Calculated properties

Compound  Symmetry  Case  Method  Volume [Å³ per atom]
Hf2ZrNi4Si4  Immm  +1% [001] uniaxial strain  HSE06  14.0
Ta2Nb2Ir5  Immm  -  PET-OMat-S (machine-learned potential)  16.1